Simulation summary

When orthorhombic O6 Si2 Sn1 (space group #21) is calculated with TPSSh, the calculated electronic band gap is 4.7 eV.
When hexagonal B4 Sc1 V1(11-20) (space group #191) (7.6 Å film) is calculated with HSE12, the calculated electronic band gap is 0.0 eV.
When Mg2Cr2O7 (space group C2/m) is calculated with HSE06, the calculated electronic band gap is 1.0 eV.
We ran HSE06 on cubic Al1 Ir1 Rh1 Zn1 (space group #216) and found that its calculated electronic band gap is 0.0 eV.